Crystal; System; Theory; Remark; Ionisation energy [eV]
TiSeTe; atomically thin sheet; GGA-PBE; doubtful; 5.28
nickel dichloride; atomically thin sheet, strained +1.2% along both in-plane axes; PBE+U; -; 7.80
thallium gallium ditelluride; atomically thin sheet; GGA-PBEsol; doubtful; 5.21
Li3InGa2S6; atomically thin sheet; HSE; -; 7.66
stannic sulfide; atomically thin sheet; HSE06@PBE; -; 7.38
tungsten(IV) sulfide; atomically thin sheet, strained +1% along both in-plane axes; HSE; -; 6.26
CdPSe3; atomically thin sheet, strained +1% along both in-plane axes; GGA-PBEsol; -; 5.64
ordered Hf0.5Zr0.5S2; atomically thin sheet; LDA; -; 6.50
germanium(II) selenide; atomically thin sheet, strained -3% along both in-plane axes; LDA; doubtful: the k-points may have missed a band edge, or a crossing of bands; 3.94
WSeTe; atomically thin sheet; HSEsol; doubtful; 5.02
indium(II) sulfide; atomically thin sheet; r²SCAN+D4; -; 6.63
ZrSnS4; atomically thin sheet; HSE; -; 7.17
GeBiSbTe4; atomically thin sheet, ε = +3% along the shortest lattice translation, zero transverse strain; LDA; doubtful; 4.62
SnSSe; atomically thin sheet; r²SCAN+rVV10; -; 6.43
Na2H6SnO6; sheet; HSE06@PBE; -; 7.40
Sn3PbO4; atomically thin sheet, in-plane uniaxial ε = +1.6%, ⊥ shortest lattice translation, other dimensions kept constant; rSCAN; doubtful; 5.73